A Lu dopant on a Hf site paired with a Lu dopant on a Hf site in monoclinic HfO2 (space group P21/c) (total spin moment of 1 μB in the -1 charge state and 0 μB in the -2 charge state, with a metastable structure in the -1 charge state) was studied in r2SCAN (remark: one charge is never the lowest (negative U); the pair isn't bound at some charges; such energies were too low in their lab check), where its vertical luminescence energy for conduction-band electron capture, initial defect charge -1 equals 3.98 eV.
Within DD-r2SCAN, a Ni dopant on a Zr site in monoclinic ZrO2 (space group P21/c) (net spin moment: 1 μB for charge -1, 2 μB for charge -2) (remark: the host also self-traps holes; such values missed their lab check) is found to have a classical (Franck-Condon) emission energy for radiative hole capture at charge -2 of 0.57 eV and an optical ionization energy (vertical) for hole detrapping from charge -1 of 2.81 eV.